DFT results

[DFT (r2SCAN)] HfZr2O (C2/c), (001) surface: specific surface energy = 1.96 J/m²
[DFT (r2SCAN)] Ge6 Sc1 V6 (P6/mmm), (10-10) slab: specific surface energy = 1.98 J/m²
[r²SCAN+rVV10] B2 Bi1 Lu1 O6 (R-3), (0001) slab: specific surface energy = 0.91 J/m²
[r²SCAN+rVV10] Bi1 Ca1 Se4 Y1 (P2/m), (10-1) slab: specific surface energy = 0.57 J/m²